Simulation summary

We ran rev-vdW-DF2 on SiH2Cl2 adsorbed on the bare (10-10) facet of Ru (coverage 1.09 per nm², intact) (remark: the same calculation in r2SCAN+rVV10 missed its lab check; at best metastable, as a reacted form is lower in r2SCAN+rVV10) and found that its electronic adsorption energy ΔE_ads, exothermic negative is -0.92 eV.